First-principles data

| Crystal | System | Functional | Remark | Result |
|---|---|---|---|---|
| surface reaction SiCl₃OH_ads → SiCl₃_ads + OH_ads on tetragonal MoSi₂(112), Si termination | - | harmonic transition-state theory on RPBE//rev-vdW-DF2 | - | log₁₀(k_−1/s⁻¹), reverse step, per site with θ = 1 for each reacting adsorbate, T = 300 °C -6.3; reactive sticking coefficient at 300 °C (log10) -15.8 |
| ALD surface step BH₃* + F* → BH₂* + HF* on Mo(110) with 10.7 nm⁻² of preadsorbed F | 1.12 nm² cell | harmonic transition-state theory on optB88-vdW//rev-vdW-DF2 | the same calculation in rev-vdW-DF2 missed its lab check on clean surfaces' barriers; the layer rearranges into a higher form than its reference, and a lower one may exist; an adsorbed state may be short-lived; the layer has a lower arrangement that the search missed | log₁₀(k_−1/s⁻¹), reverse step, per site with θ = 1 for each reacting adsorbate, T = 300 °C 6.2 |